Calculated properties

Q: What does HSE06 hybrid DFT give for AgPS₃ (No. 12)?
A: The calculated smallest direct band-gap energy Eg,dir is 2.65 eV.

Q: What does r2SCAN+rVV10 give for PdCsF₅ (No. 1) (without spin polarization)?
A: The density is 4.74 g cm⁻³ and the energy of cohesion is 3.44 eV per atom.

Task: estimate the r2SCAN meta-GGA result for Mn₃Rb₂S₄ (No. 69).
Answer: density 3.31 g cm⁻³, energy above the convex hull of competing phases 297 meV/atom and energy of cohesion 3.57 eV per atom
Experiment gives Mn3Rb2S4 (orthorhombic, Cs2Mn3S4 type, Ibam) a density of 3.42 g/cm³ (single crystal, X-ray).

Task: estimate the r2SCAN+U result for spinel magnesium manganite (No. 141).
Answer: density 4.30 g cm⁻³